Computed values

According to r2SCAN+U and HSE06, Ti2VO4 (space group Fdd2) (remark: signs depend on the cell's orientation) has a piezoelectric strain coefficient (d15) of 1.0 pC/N, a piezoelectric strain coefficient (d24) of 0.6 pC/N, a piezoelectric strain coefficient (d31) of 0.2 pC/N, a piezoelectric strain coefficient (d32) of 0.1 pC/N and a piezoelectric strain coefficient (d33) of 1.1 pC/N. At the r2SCAN+U and HSE06 level, BaMnMoO6 (space group P312) (remark: signs depend on the cell's orientation) shows a piezoelectric strain coefficient (d14) of 8.4 pC/N and a piezoelectric strain coefficient (d22) of -2.2 pC/N. At the r2SCAN+U and HSE06 level, Mg2InMoO6 (space group P1) (remark: signs depend on the cell's orientation) shows a piezoelectric strain coefficient (d11) of 0.4 pC/N, a piezoelectric strain coefficient (d12) of 1.9 pC/N, a piezoelectric strain coefficient (d13) of 0.4 pC/N, a piezoelectric strain coefficient (d14) of -0.3 pC/N, a piezoelectric strain coefficient (d15) of 11.1 pC/N and a piezoelectric strain coefficient (d16) of -5.8 pC/N. According to r²SCAN, Cu3P11 (space group Cm) (remark: signs depend on the cell's orientation) has a piezoelectric strain coefficient (d11) of -0.7 pC/N, a piezoelectric strain coefficient (d12) of 0.1 pC/N, a piezoelectric strain coefficient (d13) of 0.2 pC/N, a piezoelectric strain coefficient (d15) of -1.2 pC/N, a piezoelectric strain coefficient (d24) of -0.4 pC/N and a piezoelectric strain coefficient (d26) of 1.6 pC/N. At the r2SCAN+rVV10 and r2SCAN level, K2S5 (space group P212121) (remark: signs depend on the cell's orientation) shows a piezoelectric strain coefficient (d14) of 7.4 pC/N, a piezoelectric strain coefficient (d25) of -8.2 pC/N and a piezoelectric strain coefficient (d36) of -1.3 pC/N. According to r2SCAN+rVV10 and r2SCAN, YAsS3 (space group Ama2) (remark: signs depend on the cell's orientation) has a piezoelectric strain coefficient (d15) of -8.0 pC/N, a piezoelectric strain coefficient (d24) of 5.2 pC/N, a piezoelectric strain coefficient (d31) of 5.4 pC/N, a piezoelectric strain coefficient (d32) of -4.7 pC/N and a piezoelectric strain coefficient (d33) of -3.9 pC/N. At the r²SCAN level, P2O5 (space group Fdd2) (remark: signs depend on the cell's orientation) shows a piezoelectric strain coefficient (d15) of -6.1 pC/N, a piezoelectric strain coefficient (d24) of -36.4 pC/N, a piezoelectric strain coefficient (d31) of 2.6 pC/N, a piezoelectric strain coefficient (d32) of -1.1 pC/N and a piezoelectric strain coefficient (d33) of -11.1 pC/N. At the r2SCAN+U and HSE06 level, Gd5V2O12 (space group C2) (remark: signs depend on the cell's orientation) shows a piezoelectric strain coefficient (d34) of -2.4 pC/N and a piezoelectric strain coefficient (d36) of 1.2 pC/N. According to r²SCAN, ZrTi2O6 (space group Cm) (remark: signs depend on the cell's orientation) has a piezoelectric strain coefficient (d31) of -1.5 pC/N, a piezoelectric strain coefficient (d32) of 1.5 pC/N, a piezoelectric strain coefficient (d33) of 4.9 pC/N and a piezoelectric strain coefficient (d35) of 9.4 pC/N. At the r2SCAN+rVV10 and r2SCAN level, ZnGa2Te3S (space group P1) (remark: signs depend on the cell's orientation) shows a piezoelectric strain coefficient (d11) of -1.3 pC/N, a piezoelectric strain coefficient (d12) of 0.6 pC/N, a piezoelectric strain coefficient (d13) of 0.3 pC/N, a piezoelectric strain coefficient (d14) of -1.6 pC/N, a piezoelectric strain coefficient (d15) of -2.6 pC/N and a piezoelectric strain coefficient (d16) of 0.1 pC/N. At the r²SCAN level, Cu2InBSe4 (space group I-4) (remark: signs depend on the cell's orientation) shows a piezoelectric strain coefficient (d14) of -3.9 pC/N, a piezoelectric strain coefficient (d15) of -0.9 pC/N, a piezoelectric strain coefficient (d31) of -1.1 pC/N and a piezoelectric strain coefficient (d36) of -0.8 pC/N. According to r²SCAN, Li2BeSiO4 (space group Pc) (remark: signs depend on the cell's orientation) has a piezoelectric strain coefficient (d11) of 4.2 pC/N, a piezoelectric strain coefficient (d12) of -1.0 pC/N, a piezoelectric strain coefficient (d13) of -3.0 pC/N, a piezoelectric strain coefficient (d15) of 1.6 pC/N, a piezoelectric strain coefficient (d24) of -1.6 pC/N and a piezoelectric strain coefficient (d26) of -4.0 pC/N. According to PBEsol+U, MnCrV4O12 (space group P1) (remark: signs depend on the cell's orientation) has a piezoelectric strain coefficient (d21) of -5.9 pC/N, a piezoelectric strain coefficient (d22) of 0.3 pC/N, a piezoelectric strain coefficient (d23) of 3.2 pC/N, a piezoelectric strain coefficient (d24) of 6.2 pC/N, a piezoelectric strain coefficient (d25) of -1.8 pC/N and a piezoelectric strain coefficient (d26) of 3.7 pC/N. According to r2SCAN+rVV10 and r2SCAN, Mg2TeS (space group P3m1) (remark: signs depend on the cell's orientation) has a piezoelectric strain coefficient (d15) of 11.6 pC/N, a piezoelectric strain coefficient (d22) of -4.3 pC/N, a piezoelectric strain coefficient (d31) of 5.0 pC/N and a piezoelectric strain coefficient (d33) of -12.2 pC/N. At the r²SCAN level, SrAsO3 (space group P1) (remark: signs depend on the cell's orientation) shows a piezoelectric strain coefficient (d31) of 4.4 pC/N, a piezoelectric strain coefficient (d32) of 1.1 pC/N, a piezoelectric strain coefficient (d33) of -4.6 pC/N, a piezoelectric strain coefficient (d34) of -14.7 pC/N, a piezoelectric strain coefficient (d35) of -6.6 pC/N and a piezoelectric strain coefficient (d36) of 7.1 pC/N. At the r2SCAN and PBEsol+U level, A-site-ordered spinel CuInCr4S8 (remark: signs depend on the cell's orientation) shows a piezoelectric strain coefficient (d14) of 2.7 pC/N. According to r2SCAN+rVV10 and r2SCAN, In2Te2Se (space group Cc) (remark: signs depend on the cell's orientation) has a piezoelectric strain coefficient (d11) of -5.5 pC/N, a piezoelectric strain coefficient (d12) of 5.5 pC/N, a piezoelectric strain coefficient (d13) of 0.0 pC/N, a piezoelectric strain coefficient (d15) of -7.7 pC/N, a piezoelectric strain coefficient (d24) of 7.4 pC/N and a piezoelectric strain coefficient (d26) of 8.5 pC/N. At the r2SCAN+rVV10 and r2SCAN level, Ag3NbTe2S2 (space group Cmm2) (remark: signs depend on the cell's orientation) shows a piezoelectric strain coefficient (d15) of 11.1 pC/N, a piezoelectric strain coefficient (d24) of -12.3 pC/N, a piezoelectric strain coefficient (d31) of 0.7 pC/N, a piezoelectric strain coefficient (d32) of -2.1 pC/N and a piezoelectric strain coefficient (d33) of -0.3 pC/N. According to r²SCAN, α-B2O3 (remark: signs depend on the cell's orientation) has a piezoelectric strain coefficient (d11) of -1.5 pC/N and a piezoelectric strain coefficient (d14) of 1.0 pC/N. According to r2SCAN+U+rVV10 and HSE06, InVSbF6 (space group P3) (remark: signs depend on the cell's orientation) has a piezoelectric strain coefficient (d11) of 26.6 pC/N, a piezoelectric strain coefficient (d14) of 14.9 pC/N, a piezoelectric strain coefficient (d15) of 15.8 pC/N, a piezoelectric strain coefficient (d22) of 15.7 pC/N, a piezoelectric strain coefficient (d31) of -2.1 pC/N and a piezoelectric strain coefficient (d33) of 53.5 pC/N. According to r²SCAN, Cu2TeS3 (space group Cc) (remark: signs depend on the cell's orientation) has a piezoelectric strain coefficient (d11) of -1.0 pC/N, a piezoelectric strain coefficient (d12) of 1.3 pC/N, a piezoelectric strain coefficient (d13) of -0.8 pC/N, a piezoelectric strain coefficient (d15) of 13.5 pC/N, a piezoelectric strain coefficient (d24) of 6.0 pC/N and a piezoelectric strain coefficient (d26) of 2.6 pC/N. At the r²SCAN level, InAl7N8 (space group Cm) (remark: signs depend on the cell's orientation) shows a piezoelectric strain coefficient (d11) of 4.9 pC/N, a piezoelectric strain coefficient (d12) of -2.2 pC/N, a piezoelectric strain coefficient (d13) of -2.2 pC/N, a piezoelectric strain coefficient (d15) of 0.1 pC/N, a piezoelectric strain coefficient (d24) of 1.3 pC/N and a piezoelectric strain coefficient (d26) of -3.2 pC/N. According to r2SCAN+U and HSE06, CaFeV(P2O7)2 (space group P1) (remark: signs depend on the cell's orientation) has a piezoelectric strain coefficient (d31) of -2.3 pC/N, a piezoelectric strain coefficient (d32) of 2.0 pC/N, a piezoelectric strain coefficient (d33) of -8.6 pC/N, a piezoelectric strain coefficient (d34) of -2.1 pC/N, a piezoelectric strain coefficient (d35) of 6.8 pC/N and a piezoelectric strain coefficient (d36) of -6.5 pC/N. According to r2SCAN+U and HSE06, CuAl2CrTi2S8 (space group Cm) (remark: signs depend on the cell's orientation) has a piezoelectric strain coefficient (d31) of 0.5 pC/N, a piezoelectric strain coefficient (d32) of 0.6 pC/N, a piezoelectric strain coefficient (d33) of -0.5 pC/N and a piezoelectric strain coefficient (d35) of 1.4 pC/N. At the r²SCAN level, MgZnS2 (space group Cm) (remark: signs depend on the cell's orientation) shows a piezoelectric strain coefficient (d11) of -1.5 pC/N, a piezoelectric strain coefficient (d12) of 2.1 pC/N, a piezoelectric strain coefficient (d13) of -0.4 pC/N, a piezoelectric strain coefficient (d15) of -9.6 pC/N, a piezoelectric strain coefficient (d24) of 4.2 pC/N and a piezoelectric strain coefficient (d26) of 6.4 pC/N. At the r2SCAN and HSE06 level, SrLaZnRuO6 (space group Pc) (remark: signs depend on the cell's orientation) shows a piezoelectric strain coefficient (d31) of -1.1 pC/N, a piezoelectric strain coefficient (d32) of 0.4 pC/N, a piezoelectric strain coefficient (d33) of 1.2 pC/N and a piezoelectric strain coefficient (d35) of -1.0 pC/N. According to r2SCAN+U and HSE06, Ni3TeO6 (space group R3) (remark: signs depend on the cell's orientation) has a piezoelectric strain coefficient (d11) of 0.8 pC/N, a piezoelectric strain coefficient (d14) of -1.1 pC/N, a piezoelectric strain coefficient (d15) of 2.9 pC/N, a piezoelectric strain coefficient (d22) of 0.3 pC/N, a piezoelectric strain coefficient (d31) of 0.1 pC/N and a piezoelectric strain coefficient (d33) of 0.8 pC/N. At the r²SCAN level, AgGaSiS4 (space group I-4) (remark: signs depend on the cell's orientation) shows a piezoelectric strain coefficient (d14) of -6.0 pC/N, a piezoelectric strain coefficient (d15) of -5.9 pC/N, a piezoelectric strain coefficient (d31) of -0.2 pC/N and a piezoelectric strain coefficient (d36) of -8.9 pC/N. At the r2SCAN and PBEsol+U level, CrPTe (space group P213) (remark: signs depend on the cell's orientation) shows a piezoelectric strain coefficient (d14) of 0.6 pC/N. According to r2SCAN+U and HSE06, Sr3Co2NbO9 (space group C2) (remark: signs depend on the cell's orientation) has a piezoelectric strain coefficient (d14) of -57.6 pC/N, a piezoelectric strain coefficient (d16) of -81.6 pC/N, a piezoelectric strain coefficient (d21) of -0.1 pC/N, a piezoelectric strain coefficient (d22) of -2.2 pC/N, a piezoelectric strain coefficient (d23) of 0.3 pC/N and a piezoelectric strain coefficient (d25) of 3.0 pC/N. At the r2SCAN+rVV10 and r2SCAN level, Ag3NbTe4 (space group P-43m) (remark: signs depend on the cell's orientation) shows a piezoelectric strain coefficient (d14) of -13.0 pC/N. According to r²SCAN, AuAsO4 (space group I-4) (remark: signs depend on the cell's orientation) has a piezoelectric strain coefficient (d14) of 1.5 pC/N, a piezoelectric strain coefficient (d15) of 7.4 pC/N, a piezoelectric strain coefficient (d31) of 0.9 pC/N and a piezoelectric strain coefficient (d36) of 9.1 pC/N.